DFT results

formula	space group	system	functional	remark	result
ordered In$_{0.125}$Al$_{0.875}$N	Cm, no. 8	W interstitial defect (W$_{\mathrm{i}}$), an ordered alloy, with the pure elements as reservoirs	r²SCAN with HSE06 band edges	a lower state may be missing; not checked against measurements	defect formation energy with E$_{F}$ halfway between the VBM and CBM 8.29 eV; most stable charge state with the Fermi level at midgap 2 e
(0001) surface of β-Si$_{3}$N$_{4}$ with 6.0 NH$_{2}$ nm⁻² and 6.0 NH nm⁻²	-	etch step (*N)2(*NH)Si(NH2) + HF(g) + HF(g) → (*N)2(*NH)SiF + HF(g) + NH3(g) (HF replacing NH2, with a second HF as the proton's relay), 1.50 nm² cell	RPBE//r²SCAN+rVV10	not checked against measurements	energy of reaction between the separated reactants and the separated products -1.14 eV; reaction energy from the separated reactants to the adsorbed products, before desorption -1.37 eV; E$_{des}$,total (both gaseous products) 0.22 eV
atomic hydrogen overlayer on the cobalt (0001) surface	-	0.85 nm² cell	rev-vdW-DF2	-	Φ(θ = 23.5 nm⁻²) 5.09 eV; average Bader charge per adsorbate at a coverage of 23.5 nm⁻² -0.25 e
alpha-quartz SiO$_{2}$	-	H interstitial defect next to As substituting for Si (H$_{\mathrm{i}}$–As$_{\mathrm{Si}}$), charge +1, spin 1/2, about C1 symmetry, nucleus: O with 1 Si at 1.66 Å and 1 As at 1.73 Å, 1.73 Å from the atom with the most spin	HSE06 hybrid DFT	this charge is never the stable one	smallest-magnitude principal value of the ¹⁷O hyperfine tensor -19.4 MHz; intermediate-magnitude principal value of the ¹⁷O hyperfine tensor -19.9 MHz; largest-magnitude principal value of the ¹⁷O hyperfine tensor -134 MHz; core-polarization contribution to the ¹⁷O isotropic hyperfine coupling constant 30.8 MHz
interstitially incorporated Ru in H-containing amorphous SiBCN (8% H)	-	Fermi level at mid-gap	HSE06 on r²SCAN geometries	not checked against measurements; the glass is a bond-switching model; the guest binds to a flaw of the glass in some cells	preferred charge state 0.00 e
low-density a-InGaZnO$_{4}$ (ρ = 5.24 g/cm³)	-	In atom (bonded to 5 O; 3.25 Å from the defect) at an O vacancy holding two H (charge 0; as two H on metals; the missing O was bonded to 2 Ga and 2 Zn; nearest metals Ga at 1.8 Å, Zn at 2.1 Å, Ga at 2.7 Å, Zn at 2.7 Å and Zn at 3.6 Å)	r2SCAN meta-GGA	such values missed their lab check, which had only other elements; a learned potential made the glass; includes a lasting rearrangement of the glass	nuclear quadrupole interaction constant C_Q(¹¹⁵In) -229 MHz; EFG asymmetry parameter η 0.45
Ni$_{4}$N	Pm-3m, no. 221	-	rev-vdW-DF2	-	average volume per atom 10 Å³/atom
CuAu-I ordered In$_{0.5}$Ga$_{0.5}$As	-	Ir substituting for Ga (Ir$_{\mathrm{Ga}}$), net spin 1 μB at charge +1 and 2 μB at charge 0	r2SCAN meta-GGA	the spin is unsure; one charge would lose its carrier to a band; such values missed their lab check	lattice relaxation energy in charge state +1, starting from the relaxed structure of charge state 0 0.11 eV; Huang-Rhys parameter for charge state +1, from the relaxed geometry of charge state 0 9.2; ħω_eff, charge state q = +1, along the +1/0 configuration coordinate 11 meV; lattice relaxation energy in charge state 0, starting from the relaxed structure of charge state +1 0.12 eV; Huang-Rhys parameter for charge state 0, from the relaxed geometry of charge state +1 9.5; ħω_eff, charge state q = 0, along the +1/0 configuration coordinate 11 meV
amorphous oxide with a metal composition of In:Ga:Zn = 1:1:2	-	O atom (bonded to 1 In and 3 Zn; 3.73 Å from the defect) at interstitial H (charge +1; as a hydroxyl; nearest metals Zn at 2.3 Å, Zn at 2.5 Å, Ga at 2.5 Å, In at 2.9 Å and Ga at 3.0 Å)	r2SCAN meta-GGA	not checked against measurements; a learned potential made the glass; without the cell's charged background, about 0.2 eV higher per unit of positive charge; with the core hole its sign may differ	initial-state O 1s core-level binding energy shift relative to the O average in the defect-free film -0.01 eV; initial-state oxygen 1s core-electron binding energy minus that of the same atom without the defect -0.10 eV
wurtzite GaN	-	Bi substituting for Ga (Bi$_{\mathrm{Ga}}$), neutral, 1e20 defects/cm³, averaged over directions	r²SCAN + T-matrix and Boltzmann transport	this method missed its lab check	κ$_{L}$ (300 K, defect mass perturbation only) 105 W m⁻¹ K⁻¹; lattice thermal conductivity at 300 K with defect scattering from force-constant changes only 105 W m⁻¹ K⁻¹
the aqueous cleavage of the Si-O bond of Si(OSiH3)F2-OSiH3 (a cluster model of SiO2) by NH3	-	3 further explicit waters, etchant at 1 mol/L, associative path	r²SCAN-D4/SMD//B3LYP-D4	this method missed its lab check	ΔG of the reactant complex vs. separated reactants (25 °C) 31.0 kJ mol⁻¹; free energy of the Si–N bond-forming transition state TS1 relative to the isolated reactants at 25 °C 48.8 kJ mol⁻¹; relative free energy ΔG of the adduct IM1 at 25 °C (separated reactants taken as zero) 13.3 kJ mol⁻¹; free energy of the second transition state (formation of the Si–O bond) relative to the isolated reactants at 25 °C 37.3 kJ mol⁻¹; Gibbs free energy of the second intermediate (adduct) relative to the separated reactants at 25 °C 16.6 kJ mol⁻¹; G(TS3, 3 H transfers) − ΣG(isolated reactants) at 25 °C 35.1 kJ mol⁻¹
amorphous gallium zinc oxide with an atomic Ga:Zn ratio of 1:1	-	Ga atom (bonded to 4 O; 1.76 Å from the defect) at an O vacancy (charge +2; the missing O was bonded to 2 Ga and 2 Zn; nearest metals Ga at 1.8 Å, Ga at 2.4 Å, Zn at 2.5 Å, Zn at 2.8 Å and Zn at 2.8 Å)	HSE06 on r²SCAN geometries	such values missed their lab check; a learned potential made the glass; includes a lasting rearrangement of the glass	⁷¹Ga quadrupole coupling constant (C_Q) -16.4 MHz